Computed values

Within r²SCAN, Mg3ZrNi8Ga3Ge [Pm-3m] is found to have a mass density of 7.36 g/cm^3, an E_hull (compound itself excluded from the hull) of 96 meV per atom, a cohesion energy of 4.11 eV atom⁻¹ and a N(E_F) of 0.50 per eV per atom.

Cr2F5 [C2/c, monoclinic] was studied in r2SCAN+U, where its mass density equals 3.70 g/cm^3 and its E_hull (compound itself excluded from the hull) equals 10 meV per atom.

BeCaSi [P63/mmc, hexagonal] was studied in r2SCAN+rVV10, where its mass density equals 2.26 g/cm^3, its E_hull (compound itself excluded from the hull) equals 28 meV per atom, its cohesion energy equals 4.05 eV atom⁻¹ and its N(E_F) equals 0.21 per eV per atom.

Within r²SCAN, TiVAl4B12 [P6mm] is found to have a mass density of 3.73 g/cm^3, an E_hull (compound itself excluded from the hull) of 29 meV per atom, a cohesion energy of 5.76 eV atom⁻¹ and a N(E_F) of 0.21 per eV per atom.

Within r²SCAN, ZnNa4P2 [R-3m, rhombohedral] is found to have a mass density of 2.09 g/cm^3, an E_hull (compound itself excluded from the hull) of 7 meV per atom and a cohesion energy of 2.31 eV atom⁻¹.

Within r²SCAN, MoO2 [Pnma, orthorhombic] is found to have a mass density of 6.53 g/cm^3, an E_hull (compound itself excluded from the hull) of 221 meV per atom, a cohesion energy of 5.66 eV atom⁻¹ and a N(E_F) of 0.25 per eV per atom. Measurements on MoO2 (P21/c) find a density of 6.4 g/cm³ (283 K). Measurements on MoO2 (monoclinic, P21/c) find a cohesive energy of 5.9898 eV per atom (0 K).

Ni3MgO4 [Pm-3m, cubic] was studied in r²SCAN, where its mass density equals 6.06 g/cm^3, its E_hull (compound itself excluded from the hull) equals -11 meV per atom and its cohesion energy equals 5.01 eV atom⁻¹.

Tl2In3Ga3Te14 [I-4] was studied in r²SCAN, where its mass density equals 6.04 g/cm^3, its E_hull (compound itself excluded from the hull) equals 23 meV per atom and its cohesion energy equals 2.70 eV atom⁻¹.

V2PbBaCs2O8 [P21, monoclinic] was studied in r²SCAN, where its mass density equals 5.20 g/cm^3, its E_hull (compound itself excluded from the hull) equals 16 meV per atom and its cohesion energy equals 5.26 eV atom⁻¹.

Within r2SCAN+rVV10, NbBiO4 [C2/c, monoclinic] is found to have a mass density of 7.77 g/cm^3, an E_hull (compound itself excluded from the hull) of 10 meV per atom and a cohesion energy of 5.80 eV atom⁻¹. Measurements on NbBiO4 (phase not stated) find a density of 7.297 g/cm³ (from XRD lattice parameters).

Within r2SCAN+U, MnCoBi2O6 [R3, rhombohedral] is found to have a mass density of 8.66 g/cm^3 and an E_hull (compound itself excluded from the hull) of 28 meV per atom.

CoAuO2 [Pna21] was studied in r2SCAN+U, where its mass density equals 7.73 g/cm^3 and its E_hull (compound itself excluded from the hull) equals 297 meV per atom.

TlSb2O6 [P-31m] was studied in LDA, where its mass density equals 7.37 g/cm^3, its E_hull (compound itself excluded from the hull) equals 24 meV per atom and its N(E_F) equals 0.26 per eV per atom.

Within r²SCAN, Au2ZnO4 [I41/amd, tetragonal] is found to have a mass density of 8.77 g/cm^3, an E_hull (compound itself excluded from the hull) of 91 meV per atom and a cohesion energy of 3.33 eV atom⁻¹.

SrHfV2O8 [P-1] was studied in r2SCAN+U, where its mass density equals 5.69 g/cm^3 and its E_hull (compound itself excluded from the hull) equals 34 meV per atom.

TiGe7O16 [P2/m, monoclinic] was studied in r²SCAN, where its mass density equals 5.95 g/cm^3, its E_hull (compound itself excluded from the hull) equals 4 meV per atom and its cohesion energy equals 5.22 eV atom⁻¹.

Zn2InOF5 [Cmm2] was studied in r2SCAN+rVV10, where its mass density equals 5.43 g/cm^3 and its cohesion energy equals 3.96 eV atom⁻¹.

Within r²SCAN, Mn5CoO4 [P4mm, tetragonal] is found to have a mass density of 5.87 g/cm^3, an E_hull (compound itself excluded from the hull) of 125 meV per atom, a cohesion energy of 4.66 eV atom⁻¹ and a N(E_F) of 0.23 per eV per atom.

Within r²SCAN, BeNbSi [Immm, orthorhombic] is found to have a mass density of 5.56 g/cm^3, a cohesion energy of 5.34 eV atom⁻¹ and a N(E_F) of 0.34 per eV per atom.

Cu5S2Cl3 [P3m1, trigonal] was studied in r²SCAN, where its mass density equals 4.33 g/cm^3, its E_hull (compound itself excluded from the hull) equals 4 meV per atom, its cohesion energy equals 3.42 eV atom⁻¹ and its N(E_F) equals 0.63 per eV per atom.

Within r2SCAN+rVV10, Ge3W4Te8I6 [P312, trigonal] is found to have a mass density of 6.97 g/cm^3, an E_hull (compound itself excluded from the hull) of 40 meV per atom and a cohesion energy of 3.71 eV atom⁻¹.

Within r²SCAN, Fe12Tb5As7 [P4/mmm, tetragonal] is found to have a mass density of 7.73 g/cm^3, an E_hull (compound itself excluded from the hull) of 25 meV per atom and a N(E_F) of 0.36 per eV per atom.

LiNbIr6 [P-6m2] was studied in r²SCAN, where its mass density equals 18.20 g/cm^3, its cohesion energy equals 6.66 eV atom⁻¹ and its N(E_F) equals 0.721 per eV per atom.

Within r²SCAN, AlTiTaO6 [P42nm] is found to have a mass density of 6.30 g/cm^3, an E_hull (compound itself excluded from the hull) of 25 meV per atom and a cohesion energy of 6.90 eV atom⁻¹.